Computed values

crystal & space group & case & theory & remark & result \\
\hline
Ga1 In1 Mg1 O4 & R3m & -0.8% (0001) biaxial strain & r2SCAN meta-GGA & - & strain perpendicular to the (0001) plane 0.730 % \\
Cl8 Hg2 K2 Pd1 & C2/m & - & WC & doubtful: it relaxed to a cell whose proportions differ from the given one's by over 8% & electron effective mass 2.10 m₀ \\
Cl6 Mo1 & P-31m & pressure: 1 GPa & rev-vdW-DF2 & - & electron effective mass 0.78 m₀ \\
TlZn2I5 & C2 & on the lattice of CsZn2I5 & HSE06 hybrid DFT & doubtful & hole eff. mass (directional harmonic avg.) 2.051 m₀ \\
Ir1 Na1 S2 & P-3m1 & - & GGA-PBEsol & doubtful & one-third of the trace of the high-frequency dielectric tensor 10.03; mean long-wavelength refractive index 3.167 \\
Al1 Cs2 H6 Li1 & Fm-3m & lattice parameters set to Rb2LiAlH6 values & TASK & - & strong-absorption onset (α = 10 μm⁻¹) 6.389 eV; reflectivity R(λ = 589 nm) 8.744 %; refractive index at a wavelength of 589 nm 1.840; extinction coefficient k at 589 nm 0.000; refractive index at a wavelength of 193 nm 2.858; extinction coefficient k at 193 nm 0.188 \\
Ga1 Mg1 Zn2 & Pmma & +2% [001] uniaxial strain & r2SCAN meta-GGA & - & lattice parameter a 4.027 Å; cell parameter along the b axis 4.010 Å; lattice parameter c 8.233 Å; crystal density 5.616 g/cm3; average nearest-neighbor distance ⟨dNN⟩ 2.745 Å; shortest Mg–neighbor distance in the first coordination shell 2.844 Å \\
ordered GaTe0.25Se0.75 & Cm & +1.6% [010] uniaxial strain & vdW-DF-C09 & - & theoretical band-gap energy 0.65 eV \\